DFT (r2SCAN) gives a neutral Pt vacancy defect (VPt) in MgPtPdGe in No. 216 (32-atom cell, from the pure elements) (remark: doubtful) a ΔE_f of 0.79 eV.

hybrid DFT (HSE06) predicts that a neutral Ag vacancy defect (VAg) (site 2 of 3) in Pd3Ag2Al in No. 12 (36-atom cell, from the pure elements) (remark: doubtful: it includes the strain energy of another functional's geometry) has a ΔE_f of 0.27 eV.

TM gives a neutral Ge vacancy defect (VGe) (site 3 of 3) in Sn2Ge3SSe4 in No. 8 (30-atom cell, from the pure elements) (remark: doubtful: it includes the strain energy of another functional's geometry) a ΔE_f of 0.14 eV.

MACE-MPA-0 (machine-learned potential) gives a neutral Al vacancy defect (VAl) (site 1 of 2) in GaAl3Sb4 in No. 25 (32-atom cell, from the pure elements) a ΔE_f of 1.54 eV.

MS0 gives a neutral Ir vacancy in Hf2Cr3Ir in P63/mmc (36-atom cell, from the pure elements) (remark: doubtful: it includes the strain energy of another functional's geometry) a ΔE_f of 5.08 eV.

DFT (r2SCAN) predicts that a neutral Mg-on-Cd antisite defect (MgCd) (next to 4 Te) in Mg2Cd2SeTe3 in No. 5 (32-atom cell, from the pure elements) has a ΔE_f of -1.01 eV.

DFT (LDA) gives a neutral P-on-As antisite defect (PAs) (site 2 of 3) in Ga6PAs5 in No. 115 (24-atom cell, from the pure elements) (remark: doubtful: it includes the strain energy of another functional's geometry) a ΔE_f of -0.06 eV.

MACE-MPA-0 (machine-learned potential) gives a neutral Pt vacancy defect (VPt) in RhPt2Zn in No. 139 (32-atom cell, from the pure elements) a ΔE_f of 1.45 eV.

PET-MAD-S 1.6 (machine-learned potential) gives a neutral native F interstitial (F(i)) in Ti2CF2 MXene (35-atom cell, from the pure elements) (remark: doubtful: it includes the strain energy of another functional's geometry) a ΔE_f of -2.29 eV.

DFT (PBEsol) gives a neutral Sr vacancy defect (VSr) in Sr2ZrTiO6 in No. 87 (30-atom cell, from the pure elements) a ΔE_f of 8.91 eV.

vdW-DF2 predicts that a neutral Pd vacancy defect (VPd) (next to 2 Co, 8 Fe and 3 Pd) in Fe4CoPdNi2 in No. 6 (48-atom cell, from the pure elements) (remark: doubtful: it includes the strain energy of another functional's geometry) has a ΔE_f of 0.62 eV.

SevenNet-0 (machine-learned potential) predicts that a neutral In vacancy defect (VIn) in La3InO3 in No. 12 (28-atom cell, from the pure elements) has a ΔE_f of 0.98 eV.